{"compound": "LaAl8", "space_group": "I4/mmm", "method": "r²SCAN", "formation energy per atom [eV per atom]": -0.1}